Sr2SbCl [R-3m]
functional: r2SCAN+rVV10
ρ: 4.07 g/cm³
formation energy ΔEcp relative to the most competing phases: 110 meV/atom
cohesion energy: 3.83 eV/atom